Computed values

## Al1 As6 Ga4 In1 (#156), uniaxially strained by -1% along [0001]
PET-OMat-S (machine-learned potential) results
volume per atom: 25 A^3/atom

## Al2 As1 B1 N4 (#6)
DFT-PBEsol results
calculated bandgap: 1.2 eV

## La2YScO6 (Amm2)
DFT-PBEsol results
remark: doubtful
hole conductivity effective mass (directional harmonic mean): 1.224 m₀

## Mo1 Se2 Ta1 Te2 (#187)
rev-vdW-DF2 results
density of states within about 0.2 eV of the Fermi energy: 0.801 states/eV per atom

## In3GaAs2Sb2 (R3m), -0.5% uniaxial strain along [11-20]
PET-OMat-S (machine-learned potential) results
volume per atom: 31 A^3/atom

## niobium dioxide (#225)
revTPSS results
density of states within about 0.2 eV of the Fermi energy: 1.168 states/eV per atom
mean carrier speed at the Fermi energy: 1.901 10⁵ m/s

## ordered Mg0.5Zn0.5O (#166), ordered R-3m structure with 25% unlike-atom pairs
MACE-MPA-0+D3(BJ) (machine-learned potential) results
volume per atom: 10 A^3/atom

## Ba3ZrTi2O9 (P-3m1)
DFT-PBEsol results
volume per atom: 13 A^3/atom

## Cu2 Ga1 In1 Se4 (#82), (001) in-plane biaxial strain of +1.2%
DFT (r2SCAN) results
remark: doubtful: it includes the strain energy of another functional's geometry
strain energy Es: -0.160 meV per atom

## Co1 Fe1 Te2, 2D sheet, under an in-plane biaxial strain of +1.5%
DFT (r2SCAN) results
remark: doubtful
density of states within about 0.2 eV of the Fermi energy: 0.483 states/eV per atom
strain energy Es: 2.286 meV per atom
average in-plane stress σ2D (+ tensile, − compressive): 0.995 N/m

## Ge3Si3N8 (Pm)
PET-OMat-S (machine-learned potential) results
volume per atom: 12 A^3/atom

## Li4 Ni1 O8 Ru3 (#166)
WC results
magnetization M: 0.4 Bohr magnetons per atom

## Mo1 O9 W2 (#65), +1.6% axial strain along [001] at fixed cross-section
DFT-PBE results
calculated minimum vertical band gap: 1.023 eV

## MnZnAl4Te8 (C2), -0.5% biaxial strain in the (001) plane
DFT-PBEsol results
longest Mn–X distance (X = first-shell neighbor): 2.671 Å
lattice strain perpendicular to the (001) planes: 0.449 %

## AgCrS2 (R3m), +1% uniaxial strain along [0001]
DFT (r2SCAN) results
average lateral strain: -0.331 %

## Cu3Se2Te (P3m1)
DFT (r2SCAN) results
calculated bandgap: 0.0 eV

## Ag1 Li1 Mn2 O4 (#10), keeping the LiAgNi2O4 lattice
DFT-PBE results
magnetization M: 0.9 Bohr magnetons per atom

## Pb2BiVO6 (P4/mmm)
TPSS results
remark: not the ground state
density of states within about 0.2 eV of the Fermi energy: 0.072 states/eV per atom
degree of spin polarisation around EF: 30.52 %
maximum local spin moment: 0.947 μ_B

## NaMnF4 (Cmmm)
DFT-PBEsol results
lattice parameter a: 6.784 Å
cell length b: 7.125 Å
c-axis lattice parameter: 3.188 Å
D_calc: 3.317 g/cc
mean nearest-neighbour distance: 1.955 Å

## Ba1 O6 Sn1 Sr1 Zr1 (#216)
DFT (r2SCAN) results
lattice parameter a: 8.270 Å
D_calc: 6.235 g/cc
mean nearest-neighbour distance: 2.231 Å

## Ca1 O8 Sc2 Si2 (#165)
DFT-PBE results
lattice parameter a: 5.370 Å
c-axis lattice parameter: 15.47 Å
D_calc: 2.701 g/cc
mean nearest-neighbour distance: 1.746 Å
shortest Ca–X distance (X in the first shell): 2.436 Å
longest Ca–X distance (X = first-shell neighbor): 2.436 Å

## Ag2SiTeO6 (R3), +1.2% biaxial strain in the (0001) plane
MACE-MPA-0 (machine-learned potential) results
strain energy Es: 3.040 meV per atom
⟨σ∥⟩ (tension positive): 3.157 GPa

## MnPdPtCo (P4mm)
DFT-PBE results
wavenumber of the lowest-lying optical phonon at the Brillouin zone centre (negative if imaginary): 96.64 cm⁻¹

## Ca1 Mg1 Se8 W2 (#82)
DFT-PBEsol results
density of states within about 0.4 eV of the Fermi energy: 0.191 states/eV per atom